Simulation summary

AuNO2F6 (P2/m) | rVV10 | conduction-band effective mass 2.05 mₑ
MgHgTe2 (I-42d) | DFT-PBEsol | conduction-band effective mass 0.08 mₑ
Al2AsBi (C222) | DFT-r2SCAN | conduction-band effective mass 0.09 mₑ
CdPb4S5 (Immm) | DFT-r2SCAN | conduction-band effective mass 0.23 mₑ
ordered In0.4Ga0.4Al0.2Sb (I-4m2) | DFT-HSE06 | conduction-band effective mass 0.04 mₑ
ZnBe4SSe4 (I-4m2) | DFT-r2SCAN | conduction-band effective mass 0.42 mₑ
LiZrPtIn (F-43m) | AM05 | conduction-band effective mass 1.34 mₑ
ordered Hg0.2Zn0.8S (I-4m2) | SCAN+rVV10 | conduction-band effective mass 0.18 mₑ
ordered FrNaTe0.25Se0.75 (I4mm) | DFT-r2SCAN | conduction-band effective mass 0.22 mₑ
AuCuGa2O4 (P-6m2) | DFT-PBEsol (remark: doubtful: the gap is so narrow that the bands may be inverted) | conduction-band effective mass 0.43 mₑ
ordered KNaSe0.5Te0.5 (P4mm) | DFT-PBEsol | conduction-band effective mass 0.23 mₑ
Mg6SiO8 (Fm-3m) | mBJ | conduction-band effective mass 0.45 mₑ
YAlCO (R-3m) | DFT-PBEsol | conduction-band effective mass 0.38 mₑ
PbB2ZrS6 (R-3) | DFT-PBEsol | conduction-band effective mass 0.40 mₑ
Au2GeS3 (Cc) | DFT-HSE06 | conduction-band effective mass 0.28 mₑ
ordered YCuTe1.5S0.5 (Cm) | DFT-HSE06 (remark: doubtful) | conduction-band effective mass 0.55 mₑ
SrCaHgP2 (Cmc21) | EV93 | conduction-band effective mass 0.22 mₑ
ordered CaZnS1.25Se0.75 (P3m1) | DFT (LDA) | conduction-band effective mass 0.22 mₑ
YLuNb2O8 (C2) | DFT-PBEsol (remark: doubtful) | conduction-band effective mass 1.47 mₑ
bismuth orthoniobate (BiNbO4) (Cmc21) | AM05 | conduction-band effective mass 0.85 mₑ
Ba2CdF6 (P-3m1) | DFT-PBEsol | conduction-band effective mass 0.52 mₑ
Rb2InLuS4 (P2/m) | DFT (LDA) (remark: doubtful) | conduction-band effective mass 0.22 mₑ
Mg4As2O (I4/mmm) | TPSS | conduction-band effective mass 0.28 mₑ
SrCa4CdS6 (C2/m) | HISS+SOC (remark: doubtful) | conduction-band effective mass 0.43 mₑ
barium aluminum sulfide (BaAl2S4) (I422) | mTASK | conduction-band effective mass 0.74 mₑ
InGaS2 (R3m) | r2SCAN+D3(BJ) | conduction-band effective mass 0.20 mₑ
Al4GeO8 (C2/m) | DFT-r2SCAN | conduction-band effective mass 0.43 mₑ
ordered Mg0.25Zn0.75Se (Pm) | DFT-HSE06 | conduction-band effective mass 0.15 mₑ
PdTeO4 (C2/c) | DFT (LDA) | conduction-band effective mass 2.23 mₑ
ordered BCl1.5I1.5 (Pm) | r2SCAN+D3(BJ) | conduction-band effective mass 2.91 mₑ
SnHgZn3S3Te2 (Cm) | r2SCAN+rVV10 | conduction-band effective mass 0.63 mₑ
Sr2MnHgO2Se2 (Cm) | HSEsol | conduction-band effective mass 0.22 mₑ